Computed values

compound  space group  case  functional  longest center-to-vertex distance in the As coordination polyhedron [angstrom]  relative volume change [%]
AsCl₅  C2/m  at 0.5 gigapascals  HSE06+D3  2.257  -5.085